Simulation summary

| compound | case | theory | remark | ¹⁷O C_Q [MHz] |
|---|---|---|---|---|
| amorphous InGaZnO4 | O atom (bonded to 1 Ga and 2 Zn; to 1 Ga and 3 Zn without the defect; 2.96 Å from the defect) at an O vacancy (charge +2; the missing O was bonded to 2 In, 1 Ga and 1 Zn; nearest metals Zn at 2.5 Å, In at 2.5 Å, Ga at 2.7 Å, In at 2.8 Å and Zn at 3.1 Å) | HSE06 on r2SCAN geometries | such values missed their lab check; a learned potential made the glass | 4.38 |